DFT results

1. a-Ni56Y36Si8: r2SCAN meta-GGA (remark: a learned potential made the glass; this method failed its lab check) total thermal conductivity (T = 600 K) 8.38 W/m-K
2. amorphous Cu64La23Ti13: r2SCAN meta-GGA (remark: a learned potential made the glass; this method failed its lab check) total thermal conductivity (T = 600 K) 9.69 W/m-K
3. a-Cu75La25 (at.%): r2SCAN meta-GGA (remark: a learned potential made the glass; this method failed its lab check) total thermal conductivity (T = 600 K) 11.3 W/m-K
4. a-Zr76Ni24: r2SCAN meta-GGA (remark: a learned potential made the glass; this method failed its lab check) total thermal conductivity (T = 100 K) 2.08 W/m-K, total thermal conductivity (T = 150 K) 2.93 W/m-K, total thermal conductivity (T = 200 K) 3.75 W/m-K, total thermal conductivity (T = 250 K) 4.57 W/m-K, total thermal conductivity (T = 400 K) 7.05 W/m-K, total thermal conductivity (T = 500 K) 8.72 W/m-K